{"formula": "Al2SiS", "sg": "I-42d", "case": "-1% uniaxial strain along [100]", "xc": "r2SCAN", "V/N [A^3/atom]": 21.5}
{"formula": "cadmium silicon phosphide chalcopyrite", "case": "[100] axis strained uniaxially by +1.5%", "xc": "N12", "remark": "without LO-TO splitting", "highest-frequency Γ mode without LO–TO splitting [cm^-1]": 487}
{"formula": "MoIr2Cu", "sg": "P4/mmm", "xc": "r2SCAN", "V/N [A^3/atom]": 13.9}
{"formula": "huanzalaite (magnesium tungstate)", "xc": "PBEsol", "lowest Γ-point phonon frequency excluding acoustic modes (imaginary reported as negative) [cm^-1]": 97.08}
{"formula": "β-selenium dioxide", "case": "(001) in-plane biaxial strain of +0.8%", "xc": "PET-OMat-S+D3(BJ) (machine-learned potential)", "lowest Γ-point phonon frequency excluding acoustic modes (imaginary reported as negative) [cm^-1]": 22.48}
{"formula": "Co4P4SeS3", "sg": "#146", "xc": "GW (G₀W₀@r2SCAN)", "calculated minimum direct energy gap [eV]": 1.969}
{"formula": "Mg4Al", "sg": "Immm", "xc": "HSE06", "lowest Γ-point phonon frequency excluding acoustic modes (imaginary reported as negative) [cm^-1]": 94.13}
{"formula": "Cs2HgSiSe4", "sg": "#121", "xc": "PET-OMat-S (machine-learned potential)", "arithmetic mean of the Voigt and Reuss shear moduli [GPa]": 4.20, "Young's modulus (Voigt–Reuss–Hill average) [GPa]": 11.66, "elastic stiffness constant C11 [GPa]": 28.24, "elastic stiffness constant C12 [GPa]": 11.03, "elastic stiffness constant C13 [GPa]": 3.93, "elastic stiffness constant C33 [GPa]": 67.55}
{"formula": "Ta4C3O", "sg": "Pm-3m", "xc": "PBEsol", "speed of sound (shear waves, polycrystal) [km s⁻¹]": 3.377, "elastic Debye temperature θ_D [K]": 505.4}
{"formula": "Ru3Pt2Ni", "sg": "#123", "xc": "MACE-MPA-0 (machine-learned potential)", "lowest Γ-point phonon frequency excluding acoustic modes (imaginary reported as negative) [cm^-1]": 84.41}
{"formula": "Cd2Mg5S7", "sg": "#160", "xc": "r2SCAN", "elastic stiffness constant C13 [GPa]": 40.03, "elastic stiffness constant C33 [GPa]": 100.1, "elastic stiffness constant C44 [GPa]": 17.08, "VRH Poisson's ratio": 0.351, "aggregate compressional wave velocity V_P [km s⁻¹]": 5.463, "speed of sound (shear waves, polycrystal) [km s⁻¹]": 2.616}
{"formula": "Sc4PdAg", "sg": "#65", "xc": "r2SCAN", "E_f [eV atom⁻¹]": -0.35}
{"formula": "Na2HgCl4", "sg": "Cmmm", "xc": "BEEF-vdW", "V/N [A^3/atom]": 26.3}
{"formula": "InAl2As3", "sg": "#44", "xc": "PBEsol", "remark": "without LO-TO splitting", "highest-frequency Γ mode without LO–TO splitting [cm^-1]": 351}
{"formula": "Ga2AlPSb2", "sg": "I-4m2", "case": "on the lattice of Ga2AlAsSb2", "xc": "HSE06", "calculated E_g [eV]": 0.00}
{"formula": "NaInRuH6", "sg": "P312", "xc": "HSE06", "calculated E_g [eV]": 3.27}